Computed values

At the HISS level, interstitial F atom in the vicinity of the a-Al2O3/a-InGaZn4O7 interface (at a depth of 7.0 Å in amorphous InGaZn4O7 from interface 1, first shell of 1 In + 1 Zn for defect charge +1 and 1 In + 1 Zn for -1) (remark: one site in one model; a metastable level in HSE06; the same calculation in HSE06 missed its lab check) shows a 0/-1 trap level above the valence band edge of amorphous InGaZn4O7 of 1.30 eV.